Simulation summary

When interstitial H in amorphous In-Ga-Sn oxide (In:Ga:Sn = 1:1:1) (mean over sites) is calculated with r²SCAN + transition-state theory (remark: a learned potential made the glass; not checked against measurements; in r2SCAN it would probably ionise first at some sites), the log10 of the hop rate (s⁻¹) for the lowest-barrier H jump between metal atoms, charge state -1, 100 °C is 4.6, the log10 of the hop rate (s⁻¹) for the lowest-barrier H jump between metal atoms, charge state -1, 250 °C is 7.1 and the log10 of the hop rate (s⁻¹) for the lowest-barrier H jump between metal atoms, charge state -1, 400 °C is 8.5. When V_O in amorphous In-Ga-O (In:Ga = 1:2 at. ratio) (mean over sites) is calculated with HSE06 + transition-state theory with r²SCAN prefactors (remark: a learned potential made the glass; not checked against measurements; leaves out hops that are too fast for the theory, which lowers the mean), the log10 of the vacancy jump rate in Hz at 100 °C, lowest-barrier jump, charge state +2 is 2.5, the log10 of the vacancy jump rate in Hz at 250 °C, lowest-barrier jump, charge state +2 is 5.3 and the log10 of the vacancy jump rate in Hz at 400 °C, lowest-barrier jump, charge state +2 is 7.0. We ran HSE06 + transition-state theory with r²SCAN prefactors on interstitial O in amorphous In-Ga oxide (In:Ga = 2:1) (mean over sites) (remark: a learned potential made the glass; not checked against measurements; it may sooner change its charge at some sites; a lower hop is often missed) and found that its log10 ν for the lowest-barrier move of the extra oxide ion, ν in s⁻¹, q = -2, at 100 °C is 2.2, its log10 ν for the lowest-barrier move of the extra oxide ion, ν in s⁻¹, q = -2, at 250 °C is 5.4 and its log10 ν for the lowest-barrier move of the extra oxide ion, ν in s⁻¹, q = -2, at 400 °C is 7.1. We ran HSE06 + transition-state theory with r²SCAN prefactors on H_O in a-GaZnO (Ga:Zn = 1:5) (mean over sites) (remark: a learned potential made the glass; not checked against measurements) and found that its log10(rate/s⁻¹) at T = 250 °C, hydroxyl formation from H bound to metal, lowest-barrier hop, defect charge +1 is 0.7.